Calculated properties

[HSE06] AuI4K (I4/mcm, #140): theoretical band gap = 0.92 eV
[GGA-PBE] Cl6Rb2W (Fm-3m, #225): largest atomic moment = 1.16 μB, magnetisation = 0.09 T, size of the spin polarisation at Fermi level = 100 %, lead of parallel spins over the best other order = 28 meV per magnetic atom
[r²SCAN] Fe2Li2O12Sb3 (P2, #3) (remark: the magnetic order is undecided): largest atomic moment = 3.76 μB, magnetisation = 0.06 T, lead of parallel spins over the best other order = -138 meV per magnetic atom
[HSE06] MnO3Rh (R3, #146): largest atomic moment = 4.05 μB, magnetisation = 0.91 T, lead of parallel spins over the best other order = 0.0 meV per magnetic atom
[r2SCAN+rVV10] AgBiCl2Se (Cmcm, #63): volume = 25.0 Å³/atom
[r2SCAN+rVV10] CoK5O2Te (P4/mmm, #123): spin polarisation of a current along its best direction = 0.0 %, largest altermagnetic splitting = 0.00 eV, mean altermagnetic splitting = 0.000 eV
[r2SCAN+rVV10] Li2CoBr2Cl2 (Pm): density = 3.54 g/cm³, energy above competing phases = 28 meV/atom, cohesive energy = 3.43 eV/atom
[r2SCAN+U] Al2Mg9Ni4O16 (P4/mmm, #123): theoretical band gap = 3.36 eV